DFT results

Q: What does r2SCAN+rVV10 give for Li4Na2S3 [I4/mmm]?
A: The enthalpy of formation is -1.44 eV per atom.

Q: What does PBEsol give for RhAgK2F6 [Cc]?
A: The enthalpy of formation is -1.95 eV per atom.

Task: estimate the r2SCAN+D4 result for Ir3Se2Br5 [P3].
Answer: enthalpy of formation -0.34 eV per atom

Task: estimate the r2SCAN result for Ta8Li8OS15 [Cm].
Answer: enthalpy of formation -1.49 eV per atom

Task: estimate the r2SCAN+rVV10 result for CuAcCl4 [I41/a].
Answer: enthalpy of formation -2.13 eV per atom

Q: What does rev-vdW-DF2 give for TaTeSe [Cm]?
A: The enthalpy of formation is -0.56 eV per atom.

Task: estimate the r2SCAN result for Al3FeO6 [R3].
Answer: enthalpy of formation -2.86 eV per atom

Q: What does r2SCAN give for Tc2PrNaO6 [R32]?
A: The enthalpy of formation is -2.27 eV per atom.

Task: estimate the PBE result for ZrI2Cl2 [Cmmm].
Answer: enthalpy of formation -1.31 eV per atom

Q: What does r2SCAN+rVV10 give for CrLi4Se2Br3 [P-3m1]?
A: The enthalpy of formation is -1.48 eV per atom.

Q: What does r2SCAN give for Li4K2Te3 [Pnma]?
A: The enthalpy of formation is -1.20 eV per atom.

Q: What does r2SCAN give for ZnFe3Ge2 [P6/mmm]?
A: The enthalpy of formation is 0.01 eV per atom.

Task: estimate the HSEsol result for Li4LaBr5 [R3m].
Answer: enthalpy of formation -1.65 eV per atom

Q: What does r2SCAN give for lithium titanosilicate [P-1]?
A: The enthalpy of formation is -2.90 eV per atom.

Q: What does HSEsol give for Cd2YKTe4 [C2/m]?
A: The enthalpy of formation is -1.01 eV per atom.

Task: estimate the r2SCAN+U result for BaCo2(AsO4)2 [R-3].
Answer: enthalpy of formation -1.86 eV per atom